Computed values

[DFT (PBEsol)] AlCu (#123), (110) face, 11.8 Å film: E_vac − EF = 4.54 eV
[DFT (PBEsol)] hexagonal Ni₃Sn, (0001) face, 10.5 Å film: E_vac − EF = 4.81 eV
[DFT (PBEsol)] TiVSi₄ (#38), (010) face, 6.9 Å film: E_vac − EF = 4.55 eV
[DFT (PBE)] NaTmO₂ (#141), (001) face, 7.7 Å film: E_vac − EF = 3.82 eV
[DFT (LDA)] WMoGeSi3 (Amm2), (010) surface, 6.8 Å film: E_vac − EF = 4.55 eV
[AM05] WMoSb₂ (#187), (11-20) face, 3.6 Å film: E_vac − EF = 4.70 eV
[DFT (PBEsol)] TiC, (001) thin film, about 13 Å thick, with Hf for the outermost Ti: E_vac − EF = 4.14 eV
[DFT (LDA)] NbV, (100) thin film, about 8 Å thick, with Ta for the outermost V (remark: doubtful): E_vac − EF = 4.17 eV
[DFT (PBEsol)] MnO, (001) thin film, about 11 Å thick, with Mg for the outermost Mn: E_vac − EF = 2.35 eV
[DFT (PBEsol)] VO₂ (#62), (001) face, 16.8 Å film: E_vac − EF = 4.55 eV; vs experiment: VO2 (P21/c): work function 4.81 eV
[DFT (PBEsol)] ScGe (#63), (110) face, 11.1 Å film: E_vac − EF = 2.57 eV
[DFT (PBEsol)] full-Heusler ZrCo₂Sn, (110) face, 8.8 Å film: E_vac − EF = 4.04 eV